DFT results

formula, system, theory, remark, result
gas-phase dissociation CrO2(OH)(OtBu)⁻ → CrO2(OtBu)⁻ + OH, -, ωB97M-V//ωB97X-D3(BJ), not checked against measurements; the double hybrid and the other functionals disagree, dissociation energy at 0 K 3.42 eV
the product complex of the gas-phase ligand exchange VOCl3 + AlI3 → VOCl2I + AlClI2, singlet, ωB97X-D3(BJ), -, entropy at 298 K and 1 bar relative to the separated reactants -162.7 J/(mol K); O-Al distance (additional bond between the two reactants) 1.93 Å; O-Al Mayer bond order (additional bond between the two reactants) 0.51; total Hirshfeld charge on the first reactant's atoms -0.10 e